Simulation summary

Q: What does r²SCAN give for Sc<sub>8</sub>TeSe<sub>3</sub> (space group No. 38)?
A: The enthalpy of formation is -1.02 eV atom⁻¹.

Q: What does BEEF-vdW give for barium iridium trioxide (BaIrO<sub>3</sub>) (space group No. 186)?
A: The enthalpy of formation is -1.68 eV atom⁻¹.

Task: estimate the rMS-RPBEl result for perovskite gadolinium orthochromite (remark: not the ground state; doubtful: it includes the strain energy of another functional's geometry).
Answer: enthalpy of formation -2.69 eV atom⁻¹

Task: estimate the r²SCAN result for Ti2V2ZnAlC2 (space group Imm2).
Answer: enthalpy of formation -0.64 eV atom⁻¹

Task: estimate the rVV10 result for Mo4ReS9Te (space group Cm).
Answer: enthalpy of formation -0.76 eV atom⁻¹

Q: What does HSE06 give for RbTlIn<sub>2</sub>Cl<sub>4</sub> (space group No. 10)?
A: The enthalpy of formation is -1.20 eV atom⁻¹.

Q: What does vdW-DF-cx give for TaNb<sub>3</sub>W<sub>4</sub> (space group No. 47) (remark: doubtful: it includes the strain energy of another functional's geometry)?
A: The enthalpy of formation is -0.07 eV atom⁻¹.

Q: What does r²SCAN give for BaIn2Po4 (space group I422)?
A: The enthalpy of formation is -0.78 eV atom⁻¹.

Task: estimate the WC result for K<sub>2</sub>SBrCl<sub>5</sub> (space group No. 107).
Answer: enthalpy of formation -1.04 eV atom⁻¹

Task: estimate the HSE06 result for HfNbCoSi2 (space group C2/m).
Answer: enthalpy of formation -0.72 eV atom⁻¹

Task: estimate the AM05 result for ScZr<sub>2</sub>Fe (space group No. 62) (remark: doubtful: it includes the strain energy of another functional's geometry).
Answer: enthalpy of formation -0.11 eV atom⁻¹

Q: What does MACE-MPA-0 (machine-learned potential) give for Sr3ReO6 (space group I4/m)?
A: The enthalpy of formation is -2.57 eV atom⁻¹.

Q: What does GGA-PBEsol give for Fe<sub>2</sub>PtNi<sub>4</sub> (space group No. 8)?
A: The enthalpy of formation is -0.06 eV atom⁻¹.

Task: estimate the PET-OMAD-S (machine-learned potential) result for MgLa<sub>3</sub>Pt<sub>2</sub>AuIn<sub>2</sub> (space group No. 38).
Answer: enthalpy of formation -0.91 eV atom⁻¹

Q: What does r²SCAN give for Bi<sub>2</sub>Si<sub>3</sub>O<sub>9</sub> (space group No. 176)?
A: The enthalpy of formation is -2.45 eV atom⁻¹.

Measurements on PbO2 (tetragonal, P42/mnm) find a formation enthalpy of -277.4 kJ/mol (298 K).
Task: estimate the MACE-MPA-0 (machine-learned potential) result for plumbic oxide (PbO<sub>2</sub>) (space group No. 58) (remark: doubtful).
Answer: enthalpy of formation -1.00 eV atom⁻¹

Q: What does GGA-PBEsol give for ZrNiGe (space group No. 62)?
A: The enthalpy of formation is -0.86 eV atom⁻¹.

Q: What does PET-MAD-S 1.6 (machine-learned potential) give for Nb<sub>2</sub>AgF<sub>12</sub> (space group No. 2) (remark: doubtful: it includes the strain energy of another functional's geometry)?
A: The enthalpy of formation is -2.93 eV atom⁻¹.

Q: What does r²SCAN give for NaIrS<sub>2</sub> (space group No. 164)?
A: The enthalpy of formation is -0.88 eV atom⁻¹.

Task: estimate the MACE-MPA-0 (machine-learned potential) result for Hf<sub>2</sub>WAl<sub>2</sub>Ga (space group No. 12).
Answer: enthalpy of formation -0.36 eV atom⁻¹

Q: What does rev-vdW-DF2 give for SrGe<sub>2</sub>I<sub>5</sub>Br (space group No. 8)?
A: The enthalpy of formation is -1.11 eV atom⁻¹.

Task: estimate the r2SCAN+SOC result for CaSn<sub>2</sub>Te<sub>3</sub> (space group No. 164) (remark: doubtful: it includes the strain energy of another functional's geometry).
Answer: enthalpy of formation -0.77 eV atom⁻¹

Q: What does BEEF-vdW give for Zr<sub>2</sub>TiNbN<sub>4</sub> (space group No. 187) (remark: doubtful: it includes the strain energy of another functional's geometry)?
A: The enthalpy of formation is -1.44 eV atom⁻¹.

Q: What does HSE06 give for CSi<sub>2</sub>Ge (space group No. 31) (remark: doubtful: it includes the strain energy of another functional's geometry)?
A: The enthalpy of formation is 0.26 eV atom⁻¹.